| crystal | space group | system | method | remark | result |
|---|---|---|---|---|---|
| reaction NH3* → NH2* + H* on Ru(0001) precovered with 2.0 tmm per nm² | - | 1.02 nm² cell, tmm: trimethylenemethane | harmonic transition-state theory on rev-vdW-DF2 | this method missed its lab check on clean surfaces' barriers; any barrier to entering the layer is left out | log10(reaction probability per collision from the gas) at 300 °C, site blocking by the layer ignored -4.2 |
| the reaction CH3* → CH2* + H* on Al-terminated θ-CuAl2(001) precovered with 4.1 CH3 per nm² | - | 1.46 nm² cell | rev-vdW-DF2 | the surface itself rearranges | C–H distance in the transition state, breaking bond 1.75 Å; magnitude of the imaginary vibrational wavenumber at the saddle point, slab kept rigid 1071 cm⁻¹; Bader charge on the adsorbate in the transition state (net) -1.41 e; ZPE(TS) − ZPE(reactant state) -0.17 eV |
| bcc Mo(110) / CrB-type HfAl(001) junction | - | listed from the bottom up, matched at 12:5 surface cells, strained by up to 2.6%, close-packed rows parallel | PBEsol + SOC + Landauer transport | the same calculation in r2SCAN missed its lab check on sharp joins of pure metals; an idealized interface | areal resistance 2.90 fΩ m²; mean electron reflectivity seen from the lower Mo 81.1 %; average reflection probability of electrons arriving from the overlying HfAl 45.6 %; areal Landauer conductance 0.2184 ×10¹⁵ S/m² |
| Si0.5Ge0.5(100)-(2×1), with one F on each dimer atom | - | etch step (*Ge)(*GeF)(*Si)SiF + HF(g) → (*Ge)(*Si)SiF2 + *GeHF (HF breaking the Si-Ge dimer bond), at a site where one Si atom starts bonded to F at 1.59, Si at 2.36, Ge at 2.39, Ge at 2.47 Å, 1.22 nm² cell | rev-vdW-DF2//r2SCAN+rVV10 | r2SCAN+rVV10 missed its lab check on barriers; one random arrangement of the alloy | barrier height measured from the adsorbed state 1.20 eV; relative energy of the transition state, with the separated reactants as zero 0.81 eV; transition-state energy relative to the final state, ETS − EFS 2.34 eV |
| gallium arsenide (GaAs) | - | P_As-v_As pair, in the lowest form on its migration path | PBEsol | the same calculation in r2SCAN missed its lab check | lowest principal value of the elastic dipole tensor for q = -1, EF = E_VBM (positive = expansive) -18.7 eV; P2 (principal elastic dipole components ordered P1 ≤ P2 ≤ P3, positive = expansive), q = -1, EF = E_VBM -18.6 eV; P1 in the -1 charge state for EF = Ev (elastic dipole principal values ordered P1 ≥ P2 ≥ P3, positive for dilatation of the crystal) -6.3 eV |
| gas-phase reaction Al(CH3O)(CH3)2 → AlH(CH3)2 + HCHO | - | - | transition-state theory on CCSD(T)//PBE0-D3(BJ) with Lindemann falloff | the same calculation in ωB97M-V missed its lab check on main-group rates; the saddle lies below the separated products | log10 of the rate constant in s⁻¹ at 300 °C in 100 Pa of N2 -4.9 |
| hydrogen interstitial (H_i) in amorphous Ga-Zn oxide with Ga:Zn = 1:5 | - | charge -1, with H bonded to Zn at 1.67 Å, Zn at 1.80 Å, and 2.71 Å from the nearest O | r²SCAN | a learned potential made the glass; this method's wavenumbers just missed their lab check | maximum harmonic vibrational wavenumber of H 1444 cm⁻¹; Bader charge of H -0.45 e |
| 4H-SiC(0001) with single-bilayer steps and hydrogen passivation everywhere but the reaction site | - | reaction N2(g) → N2* (addition to dangling bonds; one N atom bonds to each site) at an atom of a step's edge and the lower terrace's nearest (bare C and bare Si), 2.62 nm² cell | r2SCAN+rVV10 | - | ZPE correction to the reaction energy, separated reactants → product 0.08 eV |
| diamond-cubic Ge | Fd-3m | As on Ge's site next to interstitial H, at the measured lattice, charge 0, atom: Ge with 1 H at 1.60 Å, 3 Ge at 2.42 Å and 1 As at 3.05 Å, 1.6 Å from the defect | r2SCAN ΔSCF | such values missed their lab check; one k-point can split like atoms by about 0.3 eV | Ge 2p binding energy shift with respect to the pristine bulk -0.23 eV; Ge 2p BE shift due to initial-state effects, relative to the perfect lattice -0.30 eV; final-state contribution to the Ge 2p core-level shift relative to the perfect crystal 0.07 eV |
| aqueous cleavage of the B-O bond of B(OH)2-OSi(OH)3 (a cluster model of borosilicate glass) by NH2OH (by its O) | - | 3 further explicit waters, etchant at 1 mol/L, associative path | ωB97M-V/SMD//B3LYP-D4 | this method missed its lab check; the change with temperature is unreliable | Gibbs free energy barrier at 80 °C (largest rise from the reactants or any preceding minimum) 61.0 kJ/mol; base-10 logarithm of the per-bond Eyring rate in s⁻¹ at 80 °C and an etchant concentration of 1 mol L⁻¹ 3.8 |
| Ag_5/ML-WSe2 (ML = monolayer) | - | unreacted with the surface | PBEsol | the same calculation in r2SCAN+rVV10 missed its lab check; the program warned about an electronic state; the flat form isn't level | energy of the heaped or upright form less the flat-lying form 0.03 eV |
| polar orthorhombic (Pca21) HfO2 with N on 6.25% of the anion sites and compensating vacancies on 3.12% of the O sites | - | stress-free, Hf32O58N4 cell, uniform polarization reversal with the polar and spacer layers swapping roles | r2SCAN+rVV10 | this method missed its lab check; real films switch at far lower fields | intrinsic coercive field from max. dE/dP along the path, forward switching 9.1 MV/cm; ideal coercive field from the steepest point of the switching energy profile, backward 7.5 MV/cm |
| V_Ga decorated with H near the a-HfO2/a-InGa3Zn2O8 interface | - | 3.0 Å into the amorphous InGa3Zn2O8 from interface 1 | TASK | one site in one model; a metastable level in HSE06; the glass itself may hold the carrier; includes a wider rearrangement of the stack; the same calculation in HSE06 missed its lab check | (-1/-2) charge transition level above the VBM of amorphous InGa3Zn2O8 0.36 eV |
| elementary step PF3* → PF2* + F* at the Al/Rh-terminated (110) surface of RhAl | - | - | r2SCAN+rVV10//rev-vdW-DF2 | the same calculation in rev-vdW-DF2 missed its lab check | barrier height from the adsorbed reactant to the transition state 1.13 eV; transition-state energy referenced to the vapor-phase reactant -1.01 eV |
| Ca-substituted m-phase HfO2 (P21/c) with a Ca cation fraction of 3.12% and a compensating O-vacancy fraction of 1.56% | - | clamped to the polar phase's (001) plane at -3% biaxial strain, in its own lowest orientation, one quasi-random Hf31CaO63 cell | r2SCAN+rVV10 | not checked against measurements | energy relative to the polar orthorhombic Pca2_1 film -27.4 meV per formula unit |
| IGZO (InGaZnO4) | P2/m, no. 10 | Sn_Ga-F_i pair, Ga and Zn ordered in rows, charge +1, spin 1/2, about Cs symmetry, nucleus: O with 1 Ga at 1.90 Å and 2 Zn at 1.99 Å, 2.22 Å from the atom with the most spin | HSE06 | - | p-orbital spin population in the atom's PAW sphere 0.377 electrons |